SevenNet-l3i5 (machine-learned potential) predicts that Ba₃Tb₂O₅Cl₂ [#139] (-1.2% biaxial strain in the (110) plane) has a V/N of 20.8 Å³ per atom.